First-principles data

* Sn3S4Se2 in R3: HSE06+D3 theoretical band gap 2.05 eV